{"compound": "W₃S₂", "space_group": "I4/mmm, tetragonal", "method": "OFR2", "density of states within about 0.4 eV of the Fermi level [states/eV per atom]": 0.731}
{"compound": "Ti₈C₅", "space_group": "R3̄m, rhombohedral", "system": "tin incorporated on the titanium sublattice (3-fold site), substituted fraction x = 1/16", "method": "SOGGA", "density of states within about 0.4 eV of the Fermi level [states/eV per atom]": 0.478}
{"compound": "Rh₃Nb", "space_group": "Pm3̄m, cubic", "system": "tantalum incorporated on the rhodium sublattice, 16.7% Ta-doped", "method": "PBEsol", "density of states within about 0.4 eV of the Fermi level [states/eV per atom]": 0.648}
{"compound": "D022 niobium trialuminide", "space_group": "I4/mmm, tetragonal", "system": "silver incorporated on the aluminum sublattice (site 1 of 2), substituted fraction x = 1/27", "method": "r2SCAN", "density of states within about 0.4 eV of the Fermi level [states/eV per atom]": 0.258}
{"compound": "InTi₂N MAX phase", "method": "optPBE-vdW", "density of states within about 0.4 eV of the Fermi level [states/eV per atom]": 0.543}
{"compound": "Al₂Pd₄YLa", "space_group": "P6̄m2, hexagonal", "system": "gallium incorporated on the aluminum sublattice, substituted fraction x = 1/8", "method": "PBEsol", "density of states within about 0.4 eV of the Fermi level [states/eV per atom]": 0.537}
{"compound": "SnNiCuAg", "space_group": "Ama2, orthorhombic", "system": "palladium incorporated on the copper sublattice, substituted fraction x = 1/8", "method": "r2SCAN+SOC", "density of states within about 0.4 eV of the Fermi level [states/eV per atom]": 0.417}
{"compound": "Zn₄RuSc₂", "space_group": "P4/nmm, tetragonal", "system": "zirconium incorporated on the scandium sublattice (10-fold site), substituted fraction x = 1/8", "method": "r2SCAN+SOC", "density of states within about 0.4 eV of the Fermi level [states/eV per atom]": 0.289}
{"compound": "Y3IrRhPtZn3", "space_group": "P3", "method": "PBEsol", "density of states within about 0.4 eV of the Fermi level [states/eV per atom]": 0.556}
{"compound": "SnS (tin monosulfide)", "space_group": "Amm2, orthorhombic", "system": "aluminum incorporated on the tin sublattice (4-fold site), 4.17% Al-doped", "method": "r2SCAN", "density of states within about 0.4 eV of the Fermi level [states/eV per atom]": 0.115}
{"compound": "OsK₂CsO₄", "space_group": "I4̄m2, tetragonal", "method": "LDA", "density of states within about 0.4 eV of the Fermi level [states/eV per atom]": 0.516, "spin polarisation near the Fermi level [%]": 46.29, "largest spin moment on one atom [μB]": 0.563}
{"compound": "SnTi₂Mg", "space_group": "P4/mmm, tetragonal", "system": "gold incorporated on the magnesium sublattice, substituted fraction x = 1/8", "method": "r2SCAN+rVV10", "density of states within about 0.4 eV of the Fermi level [states/eV per atom]": 0.905}
{"compound": "MgNi2Si2", "space_group": "I4/mmm", "system": "Zn substituting for Si, 1 in 10", "method": "r2SCAN+rVV10", "density of states within about 0.4 eV of the Fermi level [states/eV per atom]": 0.446}
{"compound": "CuZr₄As", "space_group": "P4/mcc, tetragonal", "method": "HSE12", "density of states within about 0.4 eV of the Fermi level [states/eV per atom]": 0.605}
{"compound": "SnSi₃C", "space_group": "R3m, rhombohedral", "system": "neutral vacant silicon site (site 6 of 6), cell size N_atoms = 40", "method": "optB88-vdW", "density of states within about 0.4 eV of the Fermi level [states/eV per atom]": 0.151}
{"compound": "In₈Mg", "space_group": "I4/mmm, tetragonal", "system": "copper incorporated on the magnesium sublattice, substituted fraction x = 1/4", "method": "HSE06", "density of states within about 0.4 eV of the Fermi level [states/eV per atom]": 0.402}